According to DFT (r2SCAN), PtNi2Cu2Al5 (P4mm) has a K_0 of 162 GPa.